DFT results

Crystal & Case & Method & Remark & Result \\
\hline
adlayer of N(CH$_{3}$)$_{2}$ on Al/Cu-terminated θ-CuAl$_{2}$(101) & 1.41 nm² surface supercell & rev-vdW-DF2 & not checked against measurements; the surface itself rearranges & mean formation energy per adsorbate (5.0 per nm², against CH4(g), NH3(g) and H2(g)) 1.22 eV; mean formation energy per adsorbate (5.7 per nm², against CH4(g), NH3(g) and H2(g)) 1.47 eV \\
B adatom overlayer on Ir(100) & 1.19 nm² surface supercell & r²SCAN+rVV10//rev-vdW-DF2 & - & mean formation energy per adsorbate (0.8 per nm², against BH3(g) and H2(g)) -2.67 eV; mean formation energy per adsorbate (2.5 per nm², against BH3(g) and H2(g)) -2.68 eV; mean formation energy per adsorbate (5.0 per nm², against BH3(g) and H2(g)) -2.67 eV; mean formation energy per adsorbate (7.6 per nm², against BH3(g) and H2(g)) -2.53 eV \\
an adlayer of CH3CH(CH2)CH3 on Al-terminated Ni2Al3(10-11) & 1.21 nm² cell & optB88-vdW//rev-vdW-DF2 & not checked against measurements; a forced packing, past saturation & mean formation energy per adsorbate (5.8 per nm², against CH4(g) and H2(g)) 2.32 eV; mean formation energy per adsorbate (6.6 per nm², against CH4(g) and H2(g)) 2.92 eV; mean formation energy per adsorbate (8.3 per nm², against CH4(g) and H2(g)) 4.81 eV \\
an adlayer of C2H5 on Al/Cu-terminated η2-CuAl(001) (axes b < c < a) & 1.23 nm² cell & optB88-vdW//rev-vdW-DF2 & not checked against measurements; the surface itself rearranges; a forced packing, past saturation & mean formation energy per adsorbate (8.9 per nm², against CH4(g) and H2(g)) 1.43 eV \\
an adlayer of CoCp on Co/Si-terminated CoSi2(110) & 1.62 nm² cell & r²SCAN+rVV10//rev-vdW-DF2 & not checked against measurements; a forced packing, past saturation & mean formation energy per adsorbate (4.9 per nm², against Co(s), CH4(g) and H2(g)) 6.39 eV \\